Computed values

According to r²SCAN+rVV10 with HSE06 band edges, the CaS(100) [Fm-3m]/Ag2ZnSnS4(001) [I-42m] interface has an Ev(CaS) - Ev(Ag2ZnSnS4) of -0.30 eV and an Ec(CaS) - Ec(Ag2ZnSnS4) of 1.77 eV.
At the r²SCAN+rVV10 with HSE06 band edges level, a La(0001) [P63/mmc]/RbTbSe2(0001) [R-3m] stack (remark: this method failed a lab check: a barrier's change between two metals on one substrate; 4f levels left out) shows a barrier height ΦBn of 2.44 eV and a barrier height ΦBp of 0.10 eV.
At the r²SCAN with HSE06 band edges level, a crystalline Nb3Zr gate electrode on amorphous ZrO2, with 2 O/nm² at the interface (remark: a learned potential made the glass; doubtful) shows a barrier height ΦBp of 4.233 eV.
According to r²SCAN+rVV10, the CuCl(110) [F-43m]/GaP(110) [F-43m] interface (remark: not checked against measurements) has an Ev(CuCl) - Ev(GaP) of 0.60 eV and an Ec(CuCl) - Ec(GaP) of -0.28 eV.